Calculated properties

| compound | space group | case | theory | result |
|---|---|---|---|---|
| AgMn3O8 | C2/m | at 300 K | r2SCAN+U | phononic part of the thermal conductivity 4.3 W/m-K; isotopically pure lattice thermal conductivity 4.3 W/m-K; lattice thermal conductivity κ_L for 100 nm grains 3.3 W/m-K; lattice thermal diffusivity α_L 1.7 mm²/s; heat capacity at constant volume (C_v) 2.52 MJ/(m³ K); anharmonic linewidth/frequency (heat-capacity-weighted, %) 2.9 |
| gamma-Y2Si2O7 | P21/c | at 600 K | r²SCAN | median mean free path of heat-carrying phonons 15 nm; median group velocity v_g of the heat carriers 3.4 km s⁻¹; median lifetime of heat-carrying phonons 3.8 ps |
| Mo6Co7 | R-3m | - | r²SCAN | Mo phonon band center 154 cm^-1; Co phonon band center 214 cm^-1 |
| hexagonal Tb₃WO₆(BO₃) | P6₃ | - | r²SCAN | phonon cutoff frequency 1379 cm^-1; highest long-wavelength LO phonon frequency ω_LO 1379 cm^-1; mean phonon frequency 411 cm^-1; Debye temp. (from avg. phonon frequency) 788 K; largest frequency gap in the phonon band structure 325 cm^-1; E_ZPE 76.3 meV per atom |